rhombohedral SrSi2 in R-3m by PET-OMAD-S (machine-learned potential) (remark: without LO-TO splitting) -> highest optical phonon frequency at Γ 393 cm⁻¹
tetragonal HfTiC2 in P4/mmm by r2SCAN -> bulk resistivity × MFP, basal plane 28.21 10⁻¹⁶ Ω m², ρλ along the c-axis 24.38 10⁻¹⁶ Ω m², isotropic Poisson ratio (VRH) 0.194, longitudinal wave velocity of the polycrystalline aggregate 7.415 km/s, S-wave velocity of the polycrystalline material 4.570 km/s, Debye temperature ΘD from the average sound velocity 666.9 K
zinc blende BAs, (111) plane strained biaxially by +1.6% by MS2 -> electron band mass 0.30 m_0
rhombohedral NaPCO in R3m by PBEsol -> ρ 1.641 g/cm^3, d_avg (P site to first-shell neighbours) 1.594 Å